DFT results

Ni2ScAl (space group Fm-3m)
functional: HSE06
remark: not checked against measurements; this method has a lower state, which isn't used
ρ₀λ product (constant mean free path approximation): 8.78 ×10⁻¹⁶ Ω m²

neutral Zn atom interacting with a neutral La atom in vacuum, lowest electronic state found, spin-unrestricted
functional: scalar-relativistic r2SCAN
N_α − N_β at R = 2.2 Å: 3
N_α − N_β at R = 2.4 Å: 3
N_α − N_β at R = 2.6 Å: 3